Computed values

We ran HISS+SOC on the (11-20) surface of RbK2Bi (P-6m2) (15.4 Å film) (remark: doubtful: the gap is so narrow that the bands may be crossed or inverted) and found that its computed band gap is 0.09 eV.
When trigonal PtNi₂Al₃ (101̄0) (P3̄m1) (7.2 Å thin film) is calculated with HSE06, the computed band gap is 0.00 eV.